Calculated properties

formula, symmetry, case, theory, remark, result
polar orthorhombic Hf₀.₅Zr₀.₅O₂ (space group 29) with cation-site Ga at 6.25% and compensating O vacancies on 1.56% of the O sublattice, -, "(111) film at +2% biaxial strain, one quasi-random Hf15Zr15Ga2O63 cell, uniform polarization reversal with oxygen crossing the cation planes, through Pbcm", r2SCAN+rVV10, not checked against measurements, "polarization switching barrier 162.0 meV per formula unit; reaction energy of polarization switching, E_final − E_initial, without dopant rearrangement 11.8 meV per formula unit; spontaneous polarisation along c, taken as half the switched charge 75.1 μC/cm²; spontaneous polarisation normal to the film surface, P_s,⊥ 42.7 μC/cm²"
O on S's site in free-standing monolayer 1T-PtS2, -, -, HSE06, a hybrid suits the metal reservoir poorly; not checked against measurements, ΔH_f of the neutral defect from O₂ gas and α-S 0.41 eV
gas-phase dissociation SbH2(NMe2)⁺ → SbH2 + NMe2⁺, -, -, ωB97M-V//ωB97X-D3(BJ), "not checked against measurements; a ground state's spin is unsure; the ion is taken intact, though it has a lower isomer", dissociation energy at 0 K 3.24 eV
"splitting of surface-bound SiCl₃OC(CH₃)(CHC(CH₃)(O)) into surface-bound acac and SiCl₃ fragments on the RhSi(011) slab terminated by silicon (structure type MnP, cell edges b < a < c)", -, acac: acetylacetonate, harmonic transition-state theory on rev-vdW-DF2, "this method missed its lab check on barriers; a lower, chelated state may have been missed", log10 of the forward rate coefficient in s⁻¹ at 200 °C -3.3; log10 of the forward rate coefficient in s⁻¹ at 300 °C -0.4; log10 of the forward rate coefficient in s⁻¹ at 400 °C 1.7
a-Al₂O₃ with OH coverage of 7.2 nm⁻², -, "C atom (bonded to 3 H and S) of intact adsorbed MeSO3H, coverage 0.90 per nm²", HSE06 ΔSCF on r2SCAN+rVV10 geometries, "not checked against measurements; one small patch, and a learned potential made the glass; the surface is metastable, as it has a lower form; at best metastable, as a reacted form is lower", C 1s core-level shift (CLS) referenced to C with 3 H and one S as bonded neighbors in the free methanesulfonic acid molecule -0.96 eV
the gas-phase dissociation SnHBr3 → SnBr3 + H, -, -, PBE0-D3(BJ)//ωB97X-D3(BJ), not checked against measurements, bond dissociation energy D_0 2.66 eV
"C dangling bond (backed by three Si, a C adatom on the hollow site) near the interface of SiO2 on the polar faces of 4H-SiC (model 3)", -, "0.4 Å into the amorphous SiO2 from interface 1, the Si face, (0001), of 4H-SiC against SiO2", HSE06, one site in one model; this method missed its lab check, "E(0/-1) − E_V, with E_V of amorphous SiO₂ 4.67 eV; thermodynamic transition level (0/-1), energy below the conduction band minimum of amorphous SiO₂ 2.80 eV"
baddeleyite-type hafnium oxide, -, "Moᵢ defect, net spin 0 μB at charge 0 and 1 μB at charge -1, in a metastable form at charge 0", HSE06, a lower electronic state was found; such energies were too low in their lab check, vertical photoionisation energy for electron release from charge state -1 1.94 eV
elementary step Al(CH₃)₂ClI* → Al(CH₃)₂Cl* + I* on the Al-terminated (110) surface of γ-TiAl, -, -, RPBE//rev-vdW-DF2, this method puts whole depositions too far uphill, "surface reaction energy ΔE, each adsorbate in its own cell 0.02 eV"
cyclo[CH(CH₂CH₃)CH₂CH₂CH₂CH₂](ads) → cyclo[C(CH₂CH₃)CH₂CH₂CH₂CH₂](ads) + H(ads) over Al-terminated RuAl (100), -, -, rev-vdW-DF2, -, TS C···H distance (bond cleavage) 1.58 angstrom; magnitude of the TS imaginary frequency with the slab atoms held fixed 1269 cm⁻¹; net QTAIM charge on the adsorbate in the transition state -0.74 e; ΔZPE‡ (forward) -0.17 eV
cubic indium oxide, -, "C_{O}–C_{O} pair, in its lowest form at each charge", r2SCAN, not checked against measurements, "lowest principal value of the defect elastic dipole, q = +4, Fermi energy at the valence-band maximum (expansion positive) 22.3 eV; intermediate principal value of the elastic dipole tensor (positive = expansive) for charge state +4, Fermi level at the VBM 23.9 eV; highest elastic dipole principal value for the defect with charge +4, Fermi level at the top of the valence band (expansion positive) 26.5 eV"
F-loss channel forming OF⁻ in DEA to gaseous OF₂, -, -, ωB97M-V//ωB97X-D3(BJ), not checked against measurements, 0 K thermochemical limit for the reaction -0.54 eV
the gas-phase oxidative addition CuCl + SiH4 → CuH(SiH3)Cl, -, -, ωB97M-V//ωB97X-D3(BJ), "this method missed its lab check on transition metals' reaction enthalpies; a species has a lower, rearranged form; a species is a high-lying triplet, not what would really form", "heat of reaction ΔH at 298 K 210.6 kJ/mol; Δ_rG(100 °C, 1 bar) 242.4 kJ/mol; Δ_rG(200 °C, 1 bar) 251.2 kJ/mol; Δ_rG(300 °C, 1 bar) 259.6 kJ/mol; Δ_rG(400 °C, 1 bar) 267.9 kJ/mol"
Σ21 (111) twist grain boundary in rock-salt MgO, -, -, PBEsol, not checked against measurements, W_sep (work of separation) 3.96 J/m^2
Si-Si scission by HF(aq) (Si model cluster: Si(OH)₃-SiH₃), -, "6 further explicit waters, etchant at 1 mol/L, associative path", LC-ωPBE-D3(BJ)/SMD//B3LYP-D4, this method missed its lab check, activation free energy at 25 °C (largest rise from the reactants or any earlier minimum) 93.1 kJ/mol; decadic logarithm of the Eyring–Polanyi rate per bond in s⁻¹ at 25 °C with etchant at 1 mol dm⁻³ -3.5
wurtzite AlN, P63mc, "B on Al's site next to O on N's site, charge +1, Cs symmetry, local vibrational mode: the 2nd highest of 2", r2SCAN, may lie within the host's longitudinal optical band, proportion of the vibrational mode's kinetic energy localised on the boron of the defect 0.57; highest single-atom kinetic energy fraction of the mode among 3 N neighbors at 1.53 Å from the defect B atom 0.11; fraction of the mode's kinetic energy on an N atom 1.53 Å from the defect's B (2nd largest fraction among 3 such atoms) 0.09; fractional contribution to the mode's kinetic energy from the 3rd largest contributor of 3 nitrogen atoms 1.53 Å from the defect's boron 0.03; polar angle θ of the displacement relative to c (defect B) 28 deg
amorphous In-Ga-Zn oxide (In:Ga:Zn = 1:1:4), -, "O atom (bonded to 1 In and 3 Zn; 3.13 Å from the defect) at an O vacancy holding one H (charge +1; as H on metal; the missing O was bonded to 1 In, 1 Ga and 2 Zn; nearest metals Ga at 1.9 Å, Zn at 2.0 Å, In at 2.5 Å, Zn at 2.6 Å and Zn at 3.3 Å)", r2SCAN, "not checked against measurements; a learned potential made the glass; without the cell's charged background, about 0.2 eV higher per unit of positive charge; with the core hole its sign may differ", "initial-state O 1s core-level binding energy shift relative to the O average in the defect-free film 0.06 eV; ΔE_B(O 1s, initial state) with respect to the same site in the defect-free cell 0.20 eV"
the aqueous cleavage of the Si-O bond of Si(OH)3-OC2H5 (a cluster model of deposited SiO2) by HF2⁻, -, "3 further explicit waters, etchant at 1 mol/L, an alternative to the lowest path found, associative path", r2SCAN-D4/SMD//B3LYP-D4, this method missed its lab check, activation free energy at 25 °C (largest rise from the reactants or any earlier minimum) 45.2 kJ/mol
an isolated pair of neutral C and Ga atoms, -, "lowest electronic state found, relative to the separate atoms", scalar-relativistic r2SCAN, not checked against measurements, potential energy of interaction with the atoms 0.4 Å apart 762.3 eV; potential energy of interaction with the atoms 0.45 Å apart 542.6 eV; potential energy of interaction with the atoms 0.5 Å apart 388.5 eV; potential energy of interaction with the atoms 0.6 Å apart 209.8 eV; potential energy of interaction with the atoms 0.7 Å apart 121.2 eV; potential energy of interaction with the atoms 0.8 Å apart 73.62 eV
monoclinic (P21/c) HfO2 with Sr on 3.12% of the cation sites and compensating vacancies on 1.56% of the O sites, -, "clamped to the polar phase's (001) plane at +2% biaxial strain, in its own lowest orientation, one quasi-random Hf31SrO63 cell", r2SCAN+rVV10, -, average Born effective charge of Sr 2.68 e; average Born effective charge of Hf 5.11 e; average Born effective charge of O -2.56 e
clean (111) facet of Pt, -, "reaction HfCp2Me2 → C12H15Hf* + H* (by C-H scission; HfCp2Me2 = bis(cyclopentadienyl)dimethylhafnium), 1.07 nm² cell", RPBE//r2SCAN+rVV10, "r2SCAN+rVV10 missed its lab check on barriers; a lower, reacted state exists; its electronic state is in doubt", activation energy from the adsorbed state 0.51 eV
gas-phase reaction Hf(CH3)2Cp2 + SiH(NH2)3 → HfH(CH3)Cp2 + Si(CH3)(NH2)3, -, second reactant: a molecular model of a hydride on nitride; surface modeled: silicon nitride, ωB97M-V//ωB97X-D3(BJ), not checked against measurements, "heat of reaction ΔH at 298 K -19.8 kJ/mol; Δ_rG(100 °C, 1 bar) -24.0 kJ/mol; Δ_rG(200 °C, 1 bar) -25.0 kJ/mol; Δ_rG(300 °C, 1 bar) -25.9 kJ/mol; Δ_rG(400 °C, 1 bar) -26.9 kJ/mol"
protonolysis reaction NbI₅(g) + N₂H₄(g) → Nb(NH₂NH)I₄(g) + HI(g), -, -, ωB97M-V//ωB97X-D3(BJ), this method missed its lab check on activation energies, relative enthalpy ΔH of the singlet TS in step 2 of 2 at 298 K (separated reactants as zero) -52.9 kJ/mol
clean (110) facet of Mo, -, "reaction Ru(tmm)(CO)3 → Ru(tmm)(CO)3* (between the inhibitors; Ru(tmm)(CO)3 = tricarbonyl(trimethylenemethane)ruthenium) at a full inhibitor layer of (dimethylamino)trimethylsilane (bound by SiMe3(NMe2) → SiC5H14N* + ½ H2; 2.0 per nm²), 1.54 nm² cell, gas at 10 Pa", transition-state theory on optB88-vdW//r2SCAN+rVV10, "not checked against measurements; from a constrained structure, not a true saddle; the inhibitors move aside, over an unknown barrier; the top may be a constrained point on the way into the layer; with estimated vibrations", "log10 of the reverse rate constant in s⁻¹ at 250 °C -28.7; base-10 logarithm of the reactive sticking coefficient, 250 °C -7.9"
gas-phase reaction AlMe → Al + Me, -, -, PBE0-D3(BJ), -, "length of the Al-C bond to the dissociating ligand before dissociation 1.987 angstrom; total Mayer-Wiberg bond order to the leaving ligand 0.87; relaxed stretching force constant of the bond being broken 189 N/m; q_Bader(LG), reactant (LG = leaving group) -0.80 e; electronic bond dissociation energy without fragment relaxation 335 kJ/mol"
α-cristobalite SiO2(101) with 4.9 single silanols per nm², -, "N atom (in C6H20Hf2N3O3; bonded to 2 C and Hf; one of 3 alike) of the adsorbed product of the step Hf-O-H* + Hf(NMe2)4 → Hf-O-Hf(NMe2)3* + HNMe2 (earlier: HfCl4 binds at O-H and loses Cl as HCl, then H2O replaces the grafted group's Cl with OH, releasing HCl (three times)), coverage 0.61 per nm²", r2SCAN+rVV10, the product may have lower forms, "length of the N–C bond 1.45 angstrom; length of the N–Hf bond 2.03 angstrom; height along the surface normal, measured from the adsorbate-free slab's topmost heavy atom 2.3 angstrom"
single ruthenium adatom on Ta(110) whose surface layer is a quarter Au, -, -, r2SCAN+rVV10, not checked against measurements; the added element's arrangement is assumed, "lowest hopping diffusion barrier 1.348 eV; E_a (exchange mechanism, adatom with surface atom) 0.837 eV"
surface reaction CH₂CCH(ads) + O(ads) → CH₂CC(ads) + OH(ads) on Cu(111), -, -, harmonic transition-state theory on rev-vdW-DF2, this method missed its lab check on barriers, "log10(k_f/s⁻¹) at 200 °C, per site at unit coverages 5.7; log10(k_f/s⁻¹) at 300 °C, per site at unit coverages 7.0; log10(k_f/s⁻¹) at 400 °C, per site at unit coverages 7.9; base-10 logarithm of the per-site reverse rate constant in s⁻¹ at 300 °C and unit coverages 5.6"
the gas-phase dissociation AlF3(NCMe) → AlF2(NCMe) + F, -, NCMe: acetonitrile, r2SCAN-D4//ωB97X-D3(BJ), not checked against measurements, bond dissociation energy D_0 6.98 eV
reaction MoO2Br2(g) + 10 SiH3Cl(g) → MoSi2(s) + SiBr2(g) + 5 SiCl2(g) + 2 SiO(g) + 15 H2(g), -, -, ωB97M(2) with measured sublimation enthalpies and rev-vdW-DF2's formation energy of the solid, the same calculation in ωB97M-V missed its lab check, ΔH(298 K) of reaction 7.89 eV
interstitial O₂ in a-InGaZnO with In:Ga:Zn = 2:3:1, -, "at a site beside a void where it rests at charge 0 as a triplet O2 molecule, with O bonded to no metal, and O bonded to no metal, Fermi level at the conduction band minimum, against O2 gas", HSE06, "a learned potential made the glass; not checked against measurements, and a related check on crystals missed; without dispersion; one site in one model", formation energy in charge state 0 1.23 eV; formation energy in charge state -1 0.39 eV
BH₃/Si(100)-(2×1)-Cl (one Cl bonded to each dimer atom), -, "coverage 0.85 per nm², intact", r2SCAN+rVV10, "not checked against measurements; at best metastable, as a reacted form is lower in r2SCAN+rVV10", E_ads (vs. ½ B₂H₆) 0.74 eV